Simulation summary

1. Sc2TaNbO8 (P2): BEEF-vdW median energy of optical excitations 6.847 eV
2. AlInGa2O6 (P31): DFT-HSE06 median energy of optical excitations 11.68 eV
3. Sr2GeAs2 (No. 14): DFT-HSE06 median energy of optical excitations 3.666 eV
4. corundum-type In2O3 (R-3c): TPSS median energy of optical excitations 7.338 eV
5. Cu2HfSeS2 (No. 11): B1WC median energy of optical excitations 5.083 eV
6. Sn2Ge3STe4 (No. 8): MVS median energy of optical excitations 1.864 eV
7. K2TeCl4I2 (I4/mmm): mBJ median energy of optical excitations 5.099 eV
8. CdAl4P4S (No. 8): DFT-HSE06 median energy of optical excitations 5.810 eV
9. WO3 (R-3c): DFT-r2SCAN median energy of optical excitations 4.215 eV
10. YGe2TaO8 (No. 119), sulfur atom occupying an oxygen lattice site (site 1 of 2), 3.12% S: DFT-PBEsol median energy of optical excitations 7.777 eV
11. TaNbO5 (P4/nmm): DFT-r2SCAN median energy of optical excitations 7.092 eV
12. SnTeO5 (No. 15): DFT-r2SCAN median energy of optical excitations 8.151 eV
13. BaGeN2 (No. 122): DFT-HSE06 median energy of optical excitations 8.137 eV
14. La2Bi2O4IBr3 (No. 107): GW (G₀W₀@r2SCAN) median energy of optical excitations 7.838 eV
15. Si2AsNO (No. 4): B3LYP median energy of optical excitations 7.327 eV
16. Lu3ScIn2F14 (No. 44): DFT-PBEsol median energy of optical excitations 8.931 eV, mixing enthalpy with respect to Cmmm Sc2InF7 and Cmmm Lu2InF7 2.737 meV per atom
17. arsenopyrite-type RhP2 (P21/c): DFT-r2SCAN median energy of optical excitations 3.497 eV
18. chalcopyrite copper gallium telluride: DFT-r2SCAN median energy of optical excitations 3.489 eV
19. copper(I) tetrabromoaluminate (No. 5): DFT-r2SCAN median energy of optical excitations 8.607 eV
20. Ag3TeSe2SF (No. 8): DFT-PBEsol median energy of optical excitations 3.231 eV, mixing enthalpy with respect to R3m Ag3TeS3F and R3m Ag3TeSe3F 1.074 meV per atom
21. CsKS (No. 62): WC median energy of optical excitations 5.564 eV
22. Mg3SnSSe3 (No. 8): optB86b-vdW median energy of optical excitations 4.199 eV
23. Na2Li2HfO4 (P-1): HSE12 median energy of optical excitations 11.08 eV
24. Ca3SeC3 (No. 187): DFT-PBEsol median energy of optical excitations 4.902 eV
25. Mg4Ag2InGaS8 (No. 38): mTASK median energy of optical excitations 8.802 eV
26. ZnCd7SeTe7 (No. 25): DFT-HSE06 median energy of optical excitations 5.117 eV
27. Rb2Tl4TaNbSe8 (No. 111): RS-DDH median energy of optical excitations 5.396 eV
28. strontium indium sulfide (No. 97): DFT-PBEsol median energy of optical excitations 5.424 eV
29. RbCsAu4As2 (No. 22): rMGGAC median energy of optical excitations 2.813 eV
30. monoclinic Ga2S3 (Cc): TASK median energy of optical excitations 7.571 eV
31. HfZrTiS3Se3 (No. 146): TASK median energy of optical excitations 3.776 eV
32. copper(I) nitrate (No. 167): mBJ median energy of optical excitations 1.145 eV